- Rh3Sn (Pm-3m): LDA (VWN) N(E) within ~0.2 eV of E$_F$ 1.116 states/eV per atom, average Fermi velocity 3.103 10⁵ m/s
- NiAs-type SnCu, (10-10) in-plane biaxial strain of -1.2%: LDA N(E) within ~0.2 eV of E$_F$ 0.327 states/eV per atom, average Fermi velocity 11.67 10⁵ m/s
- YPt$_3$Ge (P4mm): AM05 N(E) within ~0.2 eV of E$_F$ 0.418 states/eV per atom
- LaTiC (Pmmn), on the lattice of LaScC: HSE12s N(E) within ~0.2 eV of E$_F$ 0.901 states/eV per atom